Calculated properties

Formula	Symmetry	Case	Theory	Remark	Result	lab value
monoclinic Ta<sub>2</sub>ZrTiSi<sub>2</sub>	C2/m, no. 12	-	PET-OMat-S (machine-learned potential)	-	frequency of the highest optical mode at Γ in the computed cell 395.2 cm⁻¹; alloy formation enthalpy from the I4/mmm parent compounds TaTiSi and TaZrSi 3.977 meV atom⁻¹	-
tetragonal TiCrN<sub>2</sub>	P4/mmm, no. 123	-	DFT (r2SCAN)	doubtful	frequency of the highest optical mode at Γ in the computed cell 567.4 cm⁻¹; largest atomic spin magnetic moment 2.317 μB	-
orthorhombic CuGaSSe	I2<sub>1</sub>2<sub>1</sub>2<sub>1</sub>, no. 24	-	DFT-PBEsol	-	frequency of the highest optical mode at Γ in the computed cell 327.5 cm⁻¹	-
YTeF	C2/m	-	PET-MAD-S 1.6 (machine-learned potential)	-	frequency of the highest optical mode at Γ in the computed cell 418.1 cm⁻¹	-
PbSn3Se2S2	Cmmm	-	DFT (r2SCAN)	-	frequency of the highest optical mode at Γ in the computed cell 203.2 cm⁻¹	-
tetragonal LiAg<sub>2</sub>SO<sub>4</sub>F	P-42m, no. 111	-	SevenNet-l3i5 (machine-learned potential)	-	frequency of the highest optical mode at Γ in the computed cell 987.2 cm⁻¹	-
orthorhombic YZrP	Fmmm, no. 69	-	MACE-MPA-0 (machine-learned potential)	-	frequency of the highest optical mode at Γ in the computed cell 255.4 cm⁻¹	-
monoclinic In<sub>2</sub>AlGaPAs<sub>3</sub>	Cm, no. 8	-	DFT (LDA)	-	frequency of the highest optical mode at Γ in the computed cell 390.2 cm⁻¹	-
tetragonal WCdAl<sub>2</sub>	I4/mmm, no. 139	-	PET-OMat-S (machine-learned potential)	-	frequency of the highest optical mode at Γ in the computed cell 329.9 cm⁻¹	-
orthorhombic ScCoPtAg	Pmmm, no. 47	-	PET-OMat-S (machine-learned potential)	-	frequency of the highest optical mode at Γ in the computed cell 257.8 cm⁻¹	-
Y2H2TeSe3	Pm	-	HSE06+D3	-	frequency of the highest optical mode at Γ in the computed cell 2408 cm⁻¹; alloy formation enthalpy from the P21/m parent compounds YHSe<sub>2</sub> and YHTe<sub>2</sub> 25.68 meV atom⁻¹	-
Sn3GeO4	P1	-	r2SCAN+rVV10	-	frequency of the highest optical mode at Γ in the computed cell 577.7 cm⁻¹; alloy formation enthalpy from the Pca21 parent compounds GeO and SnO -6.891 meV atom⁻¹	-
triclinic MnPbF<sub>6</sub>	P-1, no. 2	using the MnSnF<sub>6</sub> cell parameters	PET-OMat-S (machine-learned potential)	-	frequency of the highest optical mode at Γ in the computed cell 573.4 cm⁻¹	-
monoclinic KRhTe<sub>2</sub>	C2/m, no. 12	-	hybrid DFT (HSE06)	-	frequency of the highest optical mode at Γ in the computed cell 208.9 cm⁻¹	-
monoclinic In<sub>3</sub>Ga<sub>2</sub>P<sub>4</sub>Sb	Cm, no. 8	-	hybrid DFT (HSE06)	-	frequency of the highest optical mode at Γ in the computed cell 359.9 cm⁻¹; alloy formation enthalpy from the Cm parent compounds In<sub>5</sub>P<sub>4</sub>Sb and Ga<sub>5</sub>P<sub>4</sub>Sb 2.376 meV atom⁻¹	-
monoclinic Cs<sub>2</sub>AcLaSeS<sub>3</sub>	Pm, no. 6	-	hybrid DFT (HSE06)	-	frequency of the highest optical mode at Γ in the computed cell 235.9 cm⁻¹; alloy formation enthalpy from the P2/m parent compounds Cs<sub>2</sub>AcLaS<sub>4</sub> and Cs<sub>2</sub>AcLaSe<sub>4</sub> 1.513 meV atom⁻¹	-
CaFCl	R-3m	-	HSE06+D3(BJ)	-	frequency of the highest optical mode at Γ in the computed cell 356.5 cm⁻¹	-
tetragonal ordered BaI<sub>0.5</sub>Br<sub>1.5</sub>	P-4m2, no. 115	-	r2SCAN+D3(BJ)	-	frequency of the highest optical mode at Γ in the computed cell 113.3 cm⁻¹; alloy formation enthalpy from the Fm-3m parent compounds BaI<sub>2</sub> and BaBr<sub>2</sub> 19.95 meV atom⁻¹	-
CsCaBr3	P4/mbm	-	DFT-PBEsol	-	frequency of the highest optical mode at Γ in the computed cell 207.1 cm⁻¹	-
cubic Ca<sub>2</sub>BrF<sub>3</sub>	Pn-3m, no. 224	-	DFT-PBEsol	-	frequency of the highest optical mode at Γ in the computed cell 373.9 cm⁻¹	-
orthorhombic BaPb<sub>2</sub>Te<sub>3</sub>	Immm, no. 71	-	hybrid DFT (HSE06)	-	frequency of the highest optical mode at Γ in the computed cell 135.7 cm⁻¹	-
tetragonal Ti<sub>3</sub>W<sub>2</sub>Al	P4/mmm, no. 123	-	EAM (force field)	doubtful: it relaxed to a cell whose proportions differ from the given one's by over 8%	frequency of the highest optical mode at Γ in the computed cell 285.5 cm⁻¹	-
rhombohedral Ba<sub>3</sub>Ta<sub>2</sub>O<sub>8</sub>	R-3m, no. 166	-	r2SCAN+D3(BJ)-ATM	-	frequency of the highest optical mode at Γ in the computed cell 882.9 cm⁻¹	-
ZnCd2HgS4	P-42m	-	hybrid DFT (HSE06)	-	frequency of the highest optical mode at Γ in the computed cell 296.8 cm⁻¹; alloy formation enthalpy from the P-43m parent compounds Cd<sub>3</sub>HgS<sub>4</sub> and Zn<sub>3</sub>HgS<sub>4</sub> 5.116 meV atom⁻¹	-
monoclinic ordered GeI<sub>1.25</sub>Br<sub>0.75</sub>	Cm, no. 8	-	r2SCAN+rVV10	-	frequency of the highest optical mode at Γ in the computed cell 185.6 cm⁻¹; alloy formation enthalpy from the P-3m1 parent compounds GeI<sub>2</sub> and GeBr<sub>2</sub> 6.497 meV atom⁻¹	-
ZrTiN2O	Fmm2	-	DFT (r2SCAN)	-	frequency of the highest optical mode at Γ in the computed cell 863.4 cm⁻¹; alloy formation enthalpy from the I4/mmm parent compounds Zr<sub>2</sub>N<sub>2</sub>O and Ti<sub>2</sub>N<sub>2</sub>O 29.55 meV atom⁻¹	-
monoclinic NaLiCa<sub>2</sub>SbP	Pm, no. 6	-	DFT (r2SCAN)	-	frequency of the highest optical mode at Γ in the computed cell 340.4 cm⁻¹	-
monoclinic Be<sub>2</sub>ZnCdSe<sub>4</sub>	Pm, no. 6	-	DFT (r2SCAN)	-	frequency of the highest optical mode at Γ in the computed cell 524.1 cm⁻¹; alloy formation enthalpy from the Pmn21 parent compounds BeZnSe<sub>2</sub> and BeCdSe<sub>2</sub> 7.174 meV atom⁻¹	-
orthorhombic Mg<sub>2</sub>NiO<sub>3</sub>	Immm, no. 71	ε_[100] = -1%, uniaxial	MACE-MPA-0 (machine-learned potential)	-	frequency of the highest optical mode at Γ in the computed cell 519.2 cm⁻¹; total energy per atom referenced to zero strain 0.832 meV atom⁻¹; uniaxial stress (tension positive) -2.769 GPa	-
monoclinic ordered AlSe<sub>0.5</sub>S<sub>0.5</sub>	P2/m, no. 10	-	HSE06+D3	-	frequency of the highest optical mode at Γ in the computed cell 487.5 cm⁻¹	-
rhombohedral NiO	R-3m, no. 166	ε_[11-20] = -1.5%, uniaxial	DFT (r2SCAN)	-	frequency of the highest optical mode at Γ in the computed cell 522.9 cm⁻¹; largest atomic spin magnetic moment 1.589 μB; total energy per atom referenced to zero strain 1.555 meV atom⁻¹; uniaxial stress (tension positive) -3.675 GPa	unstrained NiO (rhombohedral, R-3m): ordered moment = 2 μB (for Ni, neutron diffraction)
tetragonal LaBiV<sub>2</sub>O<sub>8</sub>	I-4m2, no. 119	-	DFT (r2SCAN)	-	frequency of the highest optical mode at Γ in the computed cell 887.4 cm⁻¹; alloy formation enthalpy from the I41/amd parent compounds BiVO<sub>4</sub> and LaVO<sub>4</sub> 5.835 meV atom⁻¹	-